Simulation summary

## CuAgLiPS₄ (Aem2)
PBEsol results
remark: doubtful
hole mass (harmonic mean over directions): 0.747 m_e

## Ga₆FeY₂, (111)-oriented film, film thickness ~15 Å, plane indexed on the ordered lattice, Al replacing the outermost Ga atoms
HSE06 results
computed band gap: 0.0 eV

## ZnAuPdNi (Pmmm)
HSE06 results
remark: doubtful: the cell isn't fully relaxed
bulk modulus: 141 GPa

## NiHfY (P4/nmm), neutral Y self-interstitial (Yᵢ), 24 atoms/cell
PBEsol results
density of states within about 0.4 eV of the Fermi level: 0.808 states/eV per atom

## Ag₄Mg₆Ba (P-6m2), neutral missing Mg atom (v_Mg) (11-fold site), 33 atoms/cell
r²SCAN results
density of states within about 0.4 eV of the Fermi level: 0.500 states/eV per atom

## ScFe2SnO6 (R3), neutral Sc interstitial, 40-atom cell, from the pure elements
HSE06 results
remark: doubtful: it includes the strain energy of another functional's geometry
formation energy: -2.9 eV

## SrMgTiPt2 (I-4m2), (100) surface, 8.5 Å film
MGGAC results
work function: 3.4 eV

## chalcopyrite InAgSe₂ (I-42d), Si replacing Ag (Si_Ag), 1 of 10 replaced
r²SCAN results
remark: doubtful
substitution energy: 2.7 eV

## NaLiCuAs (Ama2)
r²SCAN results
elastic Debye temperature: 274.5 K

## NbHf₂TiO₈ (Cmm2), neutral Nb-on-Hf antisite defect (Nb_Hf) (site 1 of 2), 24 atoms/cell
OFR2 results
density of states within about 0.4 eV of the Fermi level: 0.313 states/eV per atom
spin polarisation near the Fermi level: 33.04 %
net spin moment of the cell: 0.997 μB
largest spin moment on one atom: 0.409 μB

## AgAuHf (100) surface (P4/nmm), 6.9 Å thick
TM results
density of states within about 0.2 eV of the Fermi level: 0.688 states/eV per atom

## InAg₂Au₆ (010) surface (C2/m), 8.3 Å thick
r²SCAN+SOC results
remark: doubtful
density of states within about 0.2 eV of the Fermi level: 0.330 states/eV per atom

## Sn3GeSSe7 (P3m1)
LDA results
computed gap between filled and empty levels: 0.093 eV

## Cu3Al (P3m1), (11-20) surface, 5.3 Å film
r²SCAN results
mean distance to the nearest neighbour: 2.441 Å
distance between the film's outermost nuclei: 4.176 Å
shortest distance between two atoms: 2.413 Å

## RhAgF₅ (C2/c), neutral missing F atom (v_F) (site 1 of 3), 28 atoms per supercell, pure elements as reference
PBEsol results
formation energy: 2.9 eV

## ScSrP (100) surface (P4/nmm), 10.4 Å thick
MS1 results
work function: 3.2 eV